Computed values

[r2SCAN meta-GGA] MnFe₂Ni (P6̄m2), neutral iron-on-nickel antisite (Fe_{Ni}), 36-atom supercell, elemental reference states: formation energy = -0.02 eV
[r²SCAN+rVV10] PtPd2Cu (Cmcm), (110) surface, 10.8 Å film (remark: doubtful: it includes the strain energy of another functional's geometry): surface energy = 2.35 J/m2
[r²SCAN+SOC] Gd2ZrO5 (Cmcm): mean electron effective mass = 0.60 m_e
[HISS+SOC] C54-titanium disilicide, vanadium at the silicon position, 1 of 24 replaced: density of states within about 0.4 eV of the Fermi level = 0.318 states/eV per atom
[HSE06 hybrid DFT] FrRb₂Ag₃As₂ (R3̄m), neutral interstitial fluorine (Fᵢ), 32-site supercell: theoretical widest gap near the Fermi level = 1.113 eV, theoretical gap between filled and empty levels = 0.000 eV
[HSE06 hybrid DFT] (100) Sc₂Zn₂Sn surface (P4/mbm), slab thickness = 10.2 Å (remark: doubtful: it includes the strain energy of another functional's geometry): surface energy = 1.25 J/m2
[r2SCAN meta-GGA] VOF₂ (vanadium oxydifluoride) (Cc), iron at the vanadium position (Fe_{V}), 1 of 8 replaced: net spin moment of the cell = 11 μB, largest spin moment on one atom = 3.894 μB
[r²SCAN+rVV10] Ta₇Cr (R3̄m), neutral interstitial boron (Bᵢ), 32-site supercell: density of states within about 0.4 eV of the Fermi level = 1.069 states/eV per atom
[HSE06 hybrid DFT] BaMgIn₂Ga₂ (P3̄m1) (remark: doubtful: it includes the strain energy of another functional's geometry): energy of mixing from BaMgGa4 and BaMgIn4 in the P6/mmm structure = 21.14 meV/atom
[mBEEF] ordered PbS₀.₄Se₀.₆ (Immm): theoretical widest gap near the Fermi level = 0.783 eV, theoretical gap between filled and empty levels = 0.783 eV
[HSE06 hybrid DFT] (100) Na₂ZnPH surface (P2₁/m), slab thickness = 17.9 Å: electron affinity = 0.88 eV
[r2SCAN meta-GGA] HfCoAl (P31m), ruthenium at the cobalt position (Ru_{Co}) (9-fold site), 1 of 9 replaced: lattice constant a = 6.906 Å, lattice constant c = 3.342 Å, mean distance from the doped site to its 9 nearest neighbours = 2.701 Å, change in volume per atom = 1.205 %
[r2SCAN meta-GGA] Y₄CBiSb (Cmcm): volume = 26.2 Å³/atom
[r2SCAN meta-GGA] ZrCoNiZn (F4̄3m): density of states within about 0.4 eV of the Fermi level = 0.706 states/eV per atom
[HSE06 hybrid DFT] (010) Cd₄ZnSe₂Te₃ surface (Imm2), slab thickness = 8.8 Å: surface energy = 0.26 J/m2
[vdW-DF2] Ti₃Ru₂Pt (P4/mmm) (remark: doubtful: it includes the strain energy of another functional's geometry): formation energy = -0.69 eV/atom
[vdW-DF2] ordered Sr₁.₂₅Ca₀.₇₅Ni (P1) (remark: doubtful: it includes the strain energy of another functional's geometry): energy of mixing from Ca2Ni and Sr2Ni in the C2/m structure = 7.570 meV/atom
[DFT (PBEsol)] (100) VMo₈ surface (I4/mmm), slab thickness = 9.3 Å: density of states within about 0.2 eV of the Fermi level = 0.950 states/eV per atom
[HSE12s] Mg₇Sb (Fm3̄m): density of states within about 0.4 eV of the Fermi level = 0.332 states/eV per atom
[DFT-LDA] Cd₅Zn₃S₆Te₂ (R3m), antimony at the cadmium position (Sb_{Cd}) (site 5 of 5), 1 of 15 replaced (remark: doubtful: the moment doesn't fit the electron count, so bands are partly filled on this k-mesh): net spin moment of the cell = 0.526 μB, largest spin moment on one atom = 0.306 μB
[HSE06 hybrid DFT] MgPd₂Cu (Fm3̄m): density of states within about 0.2 eV of the Fermi level = 0.133 states/eV per atom
[optB88-vdW] AuBi₂F₁₂ (P1̄), atomically thin sheet, 2 monolayers (remark: doubtful: the cells may differ in a second way, such as a distortion that only some of them made, so their differences needn't come from the stated change): work function = 9.90 eV
[DFT (PBEsol)] (100) Ba₂CuO₃ surface (Immm), slab thickness = 9.4 Å: surface energy = 1.24 J/m2
[r²SCAN+SOC] Rh₂Pt (P3̄m1): density of states within about 0.2 eV of the Fermi level = 1.472 states/eV per atom, mean Fermi velocity = 4.098 10⁵ m/s